Computed values

| Compound | Symmetry | Method | Energy of mixing from GaB4As5 and GaIn4As5 in the Cm structure [meV/atom] |
|---|---|---|---|
| monoclinic GaIn2B2As5 | Cm, #8 | N12 | 173.5 |